DFT results

MgSc2Hf in R-3m
functional: SevenNet-0 (machine-learned potential)
V/N: 24.0 Å³/atom

WSTe in P-6m2, As substitutional on Te (AsTe), substitution level 1/8
functional: LDA
remark: doubtful: it includes the strain energy of another functional's geometry
energy of substitution: 0.20 eV

TiAu4(100) surface in I4/m, 9.7 Å slab
functional: LDA
DOS within ~0.2 eV of EF: 0.629 states/eV per atom

Zr2AlSi2 in Immm, (100) surface, 3.9 Å film
functional: LDA
DOS within ~0.2 eV of EF: 0.772 states/eV per atom

MgNi6Ga8 in R-3, neutral Ni interstitial, 30-atom cell
functional: SOGGA
DOS within ~0.4 eV of EF: 0.364 states/eV per atom

ScHfSn, (100) film, about 8 Å thick ({110} on the underlying tetragonal axes)
functional: LDA
computed band gap: 0.00 eV

Bi3S4 in R-3m, P substitutional on S (PS) (3-fold site), substitution level 1/16
functional: v2-sregTM
DOS within ~0.4 eV of EF: 0.299 states/eV per atom

Pd12CuSn3 in P4/mmm, neutral Cu antisite on the Pd site (CuPd) (site 2 of 5), supercell of 32 atoms
functional: HSEsol
DOS within ~0.4 eV of EF: 0.445 states/eV per atom

ThAsS(101) surface in P4/nmm, 10.7 Å slab
functional: r2SCAN
surface energy σ: 0.88 J/m²

La6CO5 in C2/m, neutral O interstitial (O_i), supercell of 36 atoms
functional: r2SCAN+rVV10
DOS within ~0.4 eV of EF: 0.317 states/eV per atom

Y3Ag3Si2Ge(10-10) surface in P-62m, 6.0 Å slab
functional: PBEsol
DOS within ~0.2 eV of EF: 0.434 states/eV per atom

Ca2Zn3Al in P63/mmc, (10-10) surface, 9.6 Å film
functional: HSE06
DOS within ~0.2 eV of EF: 0.317 states/eV per atom